First-principles data

InLa$_{2}$Pd$_{2}$ [P4/mbm]
functional: r²SCAN+rVV10
net spin moment: 0.0 μ_B/atom

Bi$_{15}$Mg$_{32}$O$_{72}$P [P3]
functional: r2SCAN
net spin moment: 0.0 μ_B/atom

In$_{2}$MoO$_{6}$ [P4$_{2}$/mnm]
functional: r²SCANh
net spin moment: 0.0 μ_B/atom

Y6Pd2Zn [Immm]
functional: r2SCAN
net spin moment: 0.0 μ_B/atom

Y3Pd12Bi [P4/mmm]
functional: r2SCAN
net spin moment: 0.0 μ_B/atom

La4ThN4 [R-3m]
functional: r2SCAN
remark: the magnetic order is undecided
net spin moment: 0.1 μ_B/atom

N$_{3}$Ti$_{2}$Zr$_{2}$ [C2/m]
functional: r2SCAN
net spin moment: 0.0 μ_B/atom

AlCNSi [Pmc2$_{1}$]
functional: r²SCAN+rVV10
net spin moment: 0.0 μ_B/atom

MnPd6Bi [P4/mmm]
functional: r2SCAN
remark: the magnetic order is undecided
net spin moment: 0.6 μ_B/atom

MoBe16Sn7Ge8As32 [P-4]
functional: HSEsol
remark: the magnetic order is undecided
net spin moment: 0.0 μ_B/atom

AgBiI$_{4}$ [Imma]
functional: optB86b-vdW
net spin moment: 0.0 μ_B/atom

F$_{48}$K$_{8}$Li$_{8}$MnPb$_{7}$ [P312]
functional: PBE0
remark: the magnetic order is undecided
net spin moment: 0.0 μ_B/atom

CaLa$_{2}$Sb$_{2}$ [I4/mmm]
functional: r²SCAN+rVV10
net spin moment: 0.0 μ_B/atom

PtSi$_{16}$Ti$_{15}$ [Cm]
functional: r2SCAN
net spin moment: 0.0 μ_B/atom

Al$_{3}$Ta [R$\bar{3}$m]
functional: r2SCAN
net spin moment: 0.0 μ_B/atom

Pt$_{2}$SnSr$_{2}$ [C2/c]
functional: r2SCAN
net spin moment: 0.0 μ_B/atom

Nb$_{5}$W$_{4}$ [I4/mmm]
functional: r2SCAN
net spin moment: 0.0 μ_B/atom

AuBaSe$_{3}$Y [Cmcm]
functional: HSE06
net spin moment: 0.0 μ_B/atom

PbZn15Be16Se32 [I-4]
functional: HSEsol
net spin moment: 0.0 μ_B/atom

Co$_{4}$GaSi$_{3}$Sr$_{2}$ [P4mm]
functional: r2SCAN
net spin moment: 0.0 μ_B/atom

Fe2Co3Ge [P-3m1]
functional: r2SCAN
net spin moment: 1.8 μ_B/atom

LaNaO$_{6}$SbSc [Pc]
functional: HSE06
net spin moment: 0.0 μ_B/atom

MgHg3S4 [I-42m]
functional: r²SCAN+rVV10
net spin moment: 0.0 μ_B/atom

GaSe$_{5}$Sr$_{2}$Tm [Cmc2$_{1}$]
functional: r²SCAN+rVV10
remark: 4f moments left out
net spin moment: 0.0 μ_B/atom

Co$_{5}$Fe$_{2}$Ni$_{5}$ [Pmm2]
functional: r2SCAN
net spin moment: 1.5 μ_B/atom

Zr3C2Sb [P63/mmc]
functional: r2SCAN
net spin moment: 0.0 μ_B/atom

AlCrMgS$_{4}$ [Imma]
functional: r²SCAN+rVV10
net spin moment: 0.0 μ_B/atom

CN$_{4}$Ti$_{5}$ [R$\bar{3}$m]
functional: r2SCAN
net spin moment: 0.0 μ_B/atom

GeO$_{4}$Sn [P$\bar{4}$2$_{1}$m]
functional: r2SCAN
net spin moment: 0.0 μ_B/atom

Ge$_{2}$NiZr$_{2}$ [C2/m]
functional: r2SCAN
net spin moment: 0.0 μ_B/atom

Mg2Fe2Ti2VO4(PO4)5 [P1]
functional: r²SCAN+U
net spin moment: 0.0 μ_B/atom

Ba$_{16}$HfO$_{48}$Ti$_{3}$Zr$_{12}$ [I4mm]
functional: r²SCANh
net spin moment: 0.0 μ_B/atom